Within r2SCAN, Ba₉Pt₂Au₄ [#165] is found to have a first-neighbor distance r(Ba–Pt) of 3.13 angstrom and a first-neighbor distance r(Ba–Au) of 3.30 angstrom.